r2SCAN+U gives LiV(PO4)F [No. 2] (temp. 300 K) a lattice thermal conductivity (κ_l) along [100] of 3.2 W/m-K, a b-axis lattice thermal conductivity of 5.0 W/m-K and a lattice thermal conductivity along [001] of 3.2 W/m-K.